Computed values

Formula & Symmetry & Case & Theory & Mean density of states in a window of roughly ±0.4 eV centred on E$_F$ [states/eV per atom] \\
\hline
Mg4Pt5Al & P4/mmm & neutral Mg-on-Al antisite, 40-atom cell & DFT (PBEsol) & 0.241 \\